DFT results

* PdNi2Ge2 (Pm): hybrid DFT (HSE06) density of electronic states g(E) within roughly 0.2 eV on either side of the Fermi level 0.312 states/eV per atom
* CaCu$_2$Al$_2$ (100) (P4/nmm, No. 129), 8.3 Å thick: AM05 (remark: doubtful) density of electronic states g(E) within roughly 0.2 eV on either side of the Fermi level 0.534 states/eV per atom
* Sc$_3$Pt$_2$Ag$_3$ (10-10) (P-62m, No. 189), 6.3 Å thick: rev-vdW-DF2 (remark: doubtful) density of electronic states g(E) within roughly 0.2 eV on either side of the Fermi level 0.804 states/eV per atom
* Ca2LaCu4Ga2 (C2/m), (110) surface, 7.8 Å film: vdW-DF-C09 density of electronic states g(E) within roughly 0.2 eV on either side of the Fermi level 0.666 states/eV per atom
* ZrTiGe (P-62m, No. 189): HLE17 density of electronic states g(E) within roughly 0.2 eV on either side of the Fermi level 0.823 states/eV per atom
* PtGe$_2$ (Fm-3m, No. 225): hybrid DFT (HSE06) density of electronic states g(E) within roughly 0.2 eV on either side of the Fermi level 0.335 states/eV per atom, average v$_F$ 8.600 10⁵ m/s
* Ru4Rh5 (I4/mmm): r2SCAN-L density of electronic states g(E) within roughly 0.2 eV on either side of the Fermi level 0.961 states/eV per atom
* Hf$_4$Rh$_3$Zn (100) (I4/mmm, No. 139), 11.6 Å thick: DFT-PBEsol density of electronic states g(E) within roughly 0.2 eV on either side of the Fermi level 0.679 states/eV per atom
* Ti$_7$Nb$_3$, (100) thin film, thickness t ≈ 13 Å (ordered-cell indices), Mn substitution at the outermost Ti sites: DFT-PBEsol density of electronic states g(E) within roughly 0.2 eV on either side of the Fermi level 1.412 states/eV per atom, spin polarization around the Fermi energy 0.71 %
* LaY$_2$In (100) (I-4m2, No. 119), 7.1 Å thick: r2SCAN+SOC density of electronic states g(E) within roughly 0.2 eV on either side of the Fermi level 1.529 states/eV per atom
* NiGe, (10-10) thin film, thickness: approx. 10 Å: DFT-PBEsol density of electronic states g(E) within roughly 0.2 eV on either side of the Fermi level 0.680 states/eV per atom
* Ta6Mo (R-3), (10-10) surface, 10.5 Å film: DFT-PBEsol density of electronic states g(E) within roughly 0.2 eV on either side of the Fermi level 1.151 states/eV per atom
* Pd$_2$AuZn (Fm-3m, No. 225): r2SCAN+SOC density of electronic states g(E) within roughly 0.2 eV on either side of the Fermi level 0.252 states/eV per atom, average v$_F$ 7.802 10⁵ m/s
* Ce$_2$Ni$_2$Sn (010) (Immm, No. 71), 5.8 Å thick: DFT (r2SCAN) density of electronic states g(E) within roughly 0.2 eV on either side of the Fermi level 1.171 states/eV per atom, spin polarization around the Fermi energy 44.98 %, highest spin magnetic moment among all atomic sites 0.839 μB
* Nb3Ni2 (I4/mmm), (110) surface, 9.0 Å film: OFR2 density of electronic states g(E) within roughly 0.2 eV on either side of the Fermi level 1.158 states/eV per atom
* Ti$_4$CoSn (101) (P4/mcc, No. 124), 8.0 Å thick: mTASK density of electronic states g(E) within roughly 0.2 eV on either side of the Fermi level 0.823 states/eV per atom
* Ag$_3$Sn (100) (Imm2, No. 44), 9.4 Å thick: DFT-PBEsol (remark: doubtful) density of electronic states g(E) within roughly 0.2 eV on either side of the Fermi level 0.458 states/eV per atom
* Co$_3$PdNi$_2$ (110) (P4/mmm, No. 123), 7.1 Å thick: DFT (r2SCAN) density of electronic states g(E) within roughly 0.2 eV on either side of the Fermi level 0.905 states/eV per atom, spin polarization around the Fermi energy -67.60 %, highest spin magnetic moment among all atomic sites 2.191 μB
* DyAgTe2 (P-421m): PBEsol+SOC density of electronic states g(E) within roughly 0.2 eV on either side of the Fermi level 2.055 states/eV per atom, highest spin magnetic moment among all atomic sites 4.555 μB, maximum magnitude of the site-projected orbital moment 3.206 μB
* ZrGe3, (001) film, about 10 Å thick, with Sc for the outermost Zr: DFT-PBEsol density of electronic states g(E) within roughly 0.2 eV on either side of the Fermi level 0.432 states/eV per atom
* HfTe$_2$ (R-3m, No. 166), two-dimensional crystal, 3-layer: DFT (LDA) density of electronic states g(E) within roughly 0.2 eV on either side of the Fermi level 0.261 states/eV per atom
* PdSnSe$_2$, (11-20) thin film, thickness t ≈ 8 Å (ordered-cell indices), Ge substitution at the outermost Sn sites: DFT-PBEsol density of electronic states g(E) within roughly 0.2 eV on either side of the Fermi level 0.601 states/eV per atom
* hR24-WB$_3$ (10-10), 6.0 Å thick: DFT-PBEsol density of electronic states g(E) within roughly 0.2 eV on either side of the Fermi level 0.383 states/eV per atom
* Nb$_4$Pt (C2/m, No. 12): DFT (r2SCAN) density of electronic states g(E) within roughly 0.2 eV on either side of the Fermi level 0.780 states/eV per atom